First-principles data

* mercury zinc antimonide HgZn2Sb3 (P21/c): HSE theoretical VBM–CBM gap 0.57 eV
* LiNiAsO4 (P4122): r2SCAN+U net spin moment 0.00 μB/atom
* AcB4 (P4/mbm): r²SCAN bulk modulus B 161 GPa
* Ba2Fe4OS5 (Pmc21): r²SCAN ΔE vs. competing phases 48 meV atom⁻¹